{"formula": "SiGeC2", "sg": "P-4m2", "xc": "LDA (VWN)", "remark": "doubtful: it includes the strain energy of another functional's geometry", "SiC–GeC mixing energy (F-43m endmembers as reference) [meV atom⁻¹]": 6.361}